Computed values

beta-Si$_{3}$N$_{4}$ in P6$_{3}$/m, no. 176, Rh at an interstitial site, total spin moment of 1 μB in the +2 charge state and 2 μB in the +1 charge state by DD-r2SCAN (remark: a lower electronic state was found; such values missed their lab check) → relaxation energy in charge state +2, from the equilibrium geometry of charge state +1 0.89 eV, HR factor, q = +2, starting at the q = +1 geometry 15, ħω_eff, charge state q = +2, along the +2/+1 configuration coordinate 53 meV, relaxation energy in charge state +1, from the equilibrium geometry of charge state +2 1.01 eV, HR factor, q = +1, starting at the q = +2 geometry 17, ħω_eff, charge state q = +1, along the +2/+1 configuration coordinate 51 meV
amorphous In-Ga-Zn oxide (In:Ga:Zn = 4:1:1), O vacancy (charge +1; the missing O was bonded to 1 In, 1 Ga and 2 Zn; nearest metals Ga at 1.8 Å, In at 2.3 Å, Zn at 2.3 Å, Zn at 2.5 Å and Zn at 3.4 Å) by DFT (r2SCAN) (remark: not checked against measurements; a learned potential made the glass; it may ionize in a larger cell; this form is never the stable one in HSE06) → RMS field spread σ$_{B}$ of the whole In, Ga and H EPR hyperfine pattern about its center of gravity 69.5 mT, overall ESR hyperfine broadening from In, Ga and H nuclei (standard deviation σ, single dominant nucleus excluded) 31.8 mT, spin delocalization (participation ratio, fraction of the ~170-atom cell) 0.045
gas-phase dissociative electron attachment e⁻ + PCl2(NHMe) → PCl(NHMe)⁻ + Cl by PBE0-D3(BJ)//ωB97X-D3(BJ) (remark: not checked against measurements) → reaction threshold energy from thermochemistry at 0 K 2.37 eV
Ru(0001), with a quarter layer of O in hcp hollows (2×2), C atom (in CH3; bonded to 3 H, and to Ru of the surface; one of 2 alike) of reacted GaMe3 (split into CH3Ga (on Ru) and 2 × CH3 (on Ru)), coverage 0.99 per nm² by r2SCAN on r2SCAN+rVV10 geometries (remark: other products may be lower) → Bader effective charge of carbon in the ground state -0.24 e, QTAIM charge of C in the presence of the core hole, including the hole's charge -1.14 e, adsorbate Bader electron gain in the core-hole state (overstates charge transfer) 0.73
Ru_i in amorphous Si$_{3}$N$_{4}$, net charge +4, mean of per-cell minimum-energy sites by DFT (r2SCAN) (remark: this method missed its lab check; a learned potential made the glass; charge or spin leaves the guest in some cells; the guest binds to a flaw of the glass in some cells) → distance between Ru and the closest atom 1.96 Å
pseudomorphic Zn on bare MgO(100), 1 monolayer by r2SCAN+rVV10 → work function, φ 4.01 eV, d$_{min}$(first layer–O_sub) 2.44 Å, Bader charge per atom in the first layer -0.03 e, magnitude of the topmost atomic layer's Hirshfeld magnetic moment per atom (spin only) 0.00 μB
gaseous GeCl4(PH3) by PBE0-D3(BJ) → dipole moment 0.68 D, highest occupied molecular orbital eigenvalue, ε$_{HOMO}$ -7.87 eV, theoretical HOMO–LUMO gap 5.41 eV, zero-point vibrational correction 80.0 kJ/mol, entropy at 298 K and standard pressure 475 J/(mol K), harmonic wavenumber of the strongest infrared band 455 1/cm
R3m phase of InGaZnO$_{4}$ with tungsten impurities occupying 6.25% of the indium lattice sites (7.7×10²⁰ per cm³), crystal with Ga and Zn in separate layers, periodic array of neutral dopants, at the undoped r2SCAN lattice, site symmetry 3m, no spin-orbit coupling by TASK on r2SCAN geometries (remark: not checked against measurements; dopant states pin the Fermi level, so the carrier count is an estimate) → energy shift upon doping of the lowest majority-spin level of the split conduction band minimum -0.046 eV, lowest majority-spin CBM sublevel spectral weight 81 %, ΔE on doping (2nd-lowest sublevel of the split CB edge, majority spin) 0.289 eV, spectral weight of the second-lowest level into which the conduction band edge splits (majority spin) 18 %
the reaction OSiO* → SiO* + O* on Si-terminated NiSi2(111) by r2SCAN+rVV10//rev-vdW-DF2 (remark: not checked against measurements) → energy change of the surface reaction, each species adsorbed on its own 1.66 eV
Mg-doped wurtzite Al$_{0.75}$Sc$_{0.25}$N with 12.5% cation substitution and compensating N vacancies on 4.17% of N sites, cell relaxed to zero stress, single Al$_{30}$Sc$_{12}$Mg$_{6}$N$_{46}$ SQS, lowest-energy polarization inversion path found with no imposed uniformity, 48 f.u. by r2SCAN+rVV10 → transition-state volume per cation 22.06 Å³, saddle-point c/a ratio 1.305, theoretical band gap (at the transition state) 1.03 eV
Sn-doped tetragonal Hf$_{0.5}$Zr$_{0.5}$O$_{2}$ (P42/nmc) with 6.25% of the cation sites substituted, in-plane cell vectors of the polar phase's (111) plane scaled by 0% biaxial strain, own orientation of lowest energy, one special quasi-random Hf$_{15}$Zr$_{15}$Sn$_{2}$O$_{64}$ cell by DFT (r2SCAN) (remark: not checked against measurements) → shortest axis of the pseudocubic unit cell 5.079 Å, intermediate edge length of the pseudocubic cell 5.086 Å, longest pseudocubic lattice parameter 5.251 Å
gaseous Rh(NH3), name: amminerhodium by ωB97M-V//ωB97X-D3(BJ) → ΔE$_{el}$(doublet → quartet) 0.62 eV
amorphous In-Ga-Zn oxide (In:Ga:Zn = 1:2:1), O atom (bonded to 1 In, 2 Ga and 1 Zn; 3.71 Å from the defect) at an O vacancy holding one H (charge -1; as H on metal; the missing O was bonded to 1 In, 2 Ga and 1 Zn; nearest metals Ga at 1.8 Å, In at 2.0 Å, In at 2.2 Å, Zn at 2.5 Å and In at 3.2 Å) by HSE06 on r2SCAN geometries (remark: such values missed their lab check; a learned potential made the glass; the structure isn't a minimum in HSE06; metals trap two of the electrons, and in HSE06 such forms are almost never as stable as charge +1) → ¹⁷O quadrupolar coupling constant C_Q 4.30 MHz
gas-phase ion-pair formation e⁻ + thd → (CH3)3CCCHC(O)C(CH3)3⁺ + O⁻ + e⁻, parent molecule: the neutral radical of the 2,2,6,6-tetramethyl-3,5-heptanedionato ligand by r2SCAN-D4//ωB97X-D3(BJ) (remark: not checked against measurements) → reaction threshold energy from thermochemistry at 0 K 10.75 eV
bare TiN(100), surface Ti atom (bonded to 5 N, and to N of the adsorbate; 0.1 Å below the adsorbate-free surface's top heavy atom; one of 2 alike) beside reacted NF3 (split into N (on N and Ti) and 3 × F (on Ti)), coverage 0.86 per nm² by PBEsol ΔSCF on r2SCAN+rVV10 geometries (remark: its lab check passed, but had no case like this; its calibration, in a metal, may not carry over; other products may be lower) → BE(Ti 2p3/2) relative to the Fermi edge with single-line experimental calibration 454.85 eV
oxygen-vacancy–nitrogen complex near the interface of an amorphous Al$_{2}$O$_{3}$ film on amorphous In$_{3}$GaZn$_{2}$O$_{8}$, at a depth of 2.6 Å in amorphous In$_{3}$GaZn$_{2}$O$_{8}$ from interface 1 by DFT (r2SCAN) (remark: one site in one model; the glass itself may hold the carrier; includes a wider rearrangement of the stack; the same calculation in HSE06 missed its lab check) → trap energy E$_{T}$ − E$_{V}$ for the +3/+2 transition, with respect to the a-In$_{3}$GaZn$_{2}$O$_{8}$ valence band 0.41 eV, trap energy E$_{T}$ − E$_{V}$ for the +2/0 transition, with respect to the a-In$_{3}$GaZn$_{2}$O$_{8}$ valence band 0.59 eV, trap energy E$_{T}$ − E$_{V}$ for the +2/-1 transition, with respect to the a-In$_{3}$GaZn$_{2}$O$_{8}$ valence band 0.65 eV
wurtzite GaN in P6$_{3}$mc, no. 186, pair made of substitutional B on the Ga site and substitutional As on the N site, charge 0, atom: B with 3 N at 1.63 to 1.65 Å and 1 As at 2.02 Å, part of the defect by PBEsol ΔSCF on r2SCAN geometries (remark: such values missed their lab check, which had only other elements) → B 1s BE shift referenced to the boron-on-gallium defect with charge 0 -0.75 eV
bare (010) surface plane of NiSi (Pnma indexing, shortest cell edge along b), reaction MoOCl4 → MoOCl3* + Cl*, 1.13 nm² supercell by optB88-vdW//r2SCAN+rVV10 (remark: r2SCAN+rVV10 missed its lab check on barriers; a structure isn't fully relaxed; the path was followed in a higher electronic state; the slab has a lower form) → barrier height measured from the adsorbed state 0.08 eV, ΔE‡ relative to the separated reactants -3.64 eV
InGaZnO$_{4}$ with an amorphous structure, hydroxyl's O at interstitial H (charge -1; with two electrons trapped on metals) by r2SCAN ΔSCF (remark: a learned potential made the glass; without the cell's charged background, about 0.2 eV higher per unit of positive charge; some sites may ionize in a larger cell; some sites aren't minima in HSE06; most sites include a lasting rearrangement of the glass; most sites are probably less stable than at charge +1) → average O 1s binding energy shift of 63 sites with respect to the O average in the defect-free film 1.09 eV, O 1s binding energy minus its mean over O atoms in the defect-free film, lowest of 63 sites 0.00 eV, highest O 1s core-level shift among 63 sites, relative to the mean O 1s binding energy of the defect-free film 2.18 eV, average O 1s binding energy shift of the 4 O atoms coordinated by 2 Ga, with respect to the O average in the defect-free film 1.46 eV, mean core-level binding-energy shift ΔE$_{B}$ of O 1s (3 sites bonded to 2 Ga and 1 Zn, zero at the O average of the defect-free film) 1.04 eV, mean core-level binding-energy shift ΔE$_{B}$ of O 1s (7 sites bonded to 1 Ga and 1 Zn, zero at the O average of the defect-free film) 0.83 eV
α-Al$_{2}$O$_{3}$ (surface orientation (0001), no adsorbates), ordered monolayer of C6H6O (R-OH → RO* + H*, R = phenyl, H* on a surface anion), 2.56 × 10¹⁴ molecules/cm², 1 per cell by optB88-vdW on rev-vdW-DF2 geometries (remark: this kind of calculation missed its lab check; such changes were mostly too negative) → coating-induced work function change Δφ from the vacuum level shift under flat-band conditions -0.43 eV
RhAl in Pm-3m, no. 221, freestanding [110]-oriented nanowire, 0.49 nm in diameter,, 6 atoms per unit cell, composition Al$_{3}$Rh$_{3}$ by RPBE on rescaled r2SCAN geometries (remark: this method missed its lab check on elements' work functions; counted from a Fermi level inside its gap) → electron work function 4.29 eV
the reaction CF3C(O)2CHC(CF3)O* → CHC(CF3)O* + CF3C(O)O* on Ir(111) by rev-vdW-DF2 → d$_{TS}$(C–C) of the breaking bond 1.98 Å, absolute value of the transition-state imaginary frequency, frozen slab 390 1/cm, net Bader charge of the adsorbate at the transition state -1.15 e, ZPE correction to the forward barrier -0.04 eV
ZB InP, In monovacancy, charge -1, spin 1, about C2v symmetry, nucleus: In with 4 P at 2.55 to 2.57 Å, 2.56 Å from the atom with the most spin, mean of 6 alike by hybrid DFT (HSE06) (remark: a lower, rearranged state exists; the ground state is unsure; the isotropic part lacks core polarization) → smallest-magnitude principal value of the ¹¹⁵In hyperfine tensor -47.0 MHz, principal ¹¹⁵In hyperfine coupling constant of intermediate magnitude -49.9 MHz, principal ¹¹⁵In hyperfine coupling constant of largest magnitude -52.5 MHz
the gas-phase reaction Ga(NiPr2)3 → Ga(NiPr2)2 + NiPr2 by ωB97M(2)//PBE0-D3(BJ) (remark: not checked against measurements) → bond dissociation enthalpy at 298 K 295.0 kJ/mol